crystal, symmetry, system, method, result
SiSSe, -, "Bi_Se in a sheet, substituted fraction x = 1/12", GGA-PBE, a 3.401 Å; thickness excluding van der Waals radii 3.288 Å; average distance from the dopant site to its 3 nearest neighbors 2.859 Å; relative variation of the area per atom -0.234 %
Ag2Ni3Sn2, Cm, -, r²SCAN, a 12.10 Å; lattice parameter b 4.047 Å; unit-cell edge length c 5.156 Å; density 8.988 g cm⁻³; ⟨d_NN⟩ 2.523 Å; β (conventional cell) 112.9 °